DFT results

crystal	space group	system	method	remark	result
Tm3S4	Cmmm	-	r2SCAN+rVV10	-	polarised reflectance contrast ΔR at 633 nm 12 points; avg. imaginary dielectric constant from band-to-band transitions (800–2500 nm) 0.1; mean absorption cross section per unit volume of a small sphere in water at wavelengths from 700 to 1350 nm 30.3 μm² per μm³; mean absorption cross section per unit volume of a small sphere in water at wavelengths from 400 to 700 nm 2.8 μm² per μm³
pyrite-type magnesium ditelluride	Pa-3	temperature: 300	Boltzmann equation in PET-MAD, on a structure that the potential relaxed and DFT didn't	-	proportion of lattice thermal conductivity due to interband phonon tunnelling at 300 K (Boltzmann transport, machine-learned interatomic potential) 2.00 %; 4ph share of the total scattering rate of heat-carrying phonons at 300 K (phonon BTE with an ML potential) 20.0 %; cutoff MFP giving half of the total lattice thermal conductivity at 300 K by the BTE with a machine-learned force field 41.8 nm; κph(300 K) along a from Boltzmann transport with a machine-learned force field 4.76 W/m-K; BTE-calculated LTC along the b axis at 300 K using a machine-learning force field (MLFF) 4.76 W/m-K; c-axis phonon thermal conductivity κph at T = 300 K (Boltzmann transport equation, MLFF) 4.76 W/m-K
Ge3P4	P-43m	-	strained cells' levels (r2SCAN, without spin-orbit coupling)	-	electron DP constant 2.4 eV
NiCu2Zn	P4/mmm	(001) surface, no spin	DFT (r2SCAN)	-	surface energy 1.81 J/m²
1T-titanium ditelluride	P-3m1	-	DFT (r2SCAN)	-	magnetization M 0.00 μB/atom
Al4Bi3As	P-43m	-	perturbation theory (r2SCAN)	-	high-frequency dielectric constant used as input to AMSET 13.2
CaIn5O8 (0001)	R-3m	-	DFT (r2SCAN)	-	surface energy 0.81 J/m²
Sc3SiN	Cmcm	(011) surface	DFT (r2SCAN)	-	surface energy 1.47 J/m²
Nd2O2(O2)	C2/m	-	hybrid DFT (HSE06)	4f levels left out	computed band gap 5.31 eV
Ge2AsTe6 (111)	C2/c	-	r2SCAN+rVV10	perhaps lowered by a distortion	surface energy 0.32 J/m²
Zn3V2O8 (zinc orthovanadate)	Cmce	-	r2SCANh, of the electrons alone, at long wavelengths	-	optical birefringence 0.029; n 2.073
Cr2Ru	I4/mmm	-	DFT (r2SCAN)	-	atomic volume 13.0 Å³/atom